DFT results

Crystal; Symmetry; Method; Magnetic moment [μB/atom]
Mn₂Sc₂S₅; P2/m; r²SCAN; 0.00